DFT results

- BaHfO2F2 (space group R3m, rhombohedral), at 4.5 GPa: DFT-PBE change in volume -3.607 %
- barium tin arsenide (Ba3Sn2As4) (space group P21/c, monoclinic), +2.4% uniaxial strain along [001]: DFT (LDA) mean electron effective mass 0.55 electron masses